HfWTi2O8 [Cmmm] / SevenNet-l3i5 (machine-learned potential) (remark: without LO-TO splitting) / highest-frequency Γ mode without LO–TO splitting: 717 cm^-1
Sr2YS3 [P-3m1] / DFT-PBEsol (remark: without LO-TO splitting) / highest-frequency Γ mode without LO–TO splitting: 276 cm^-1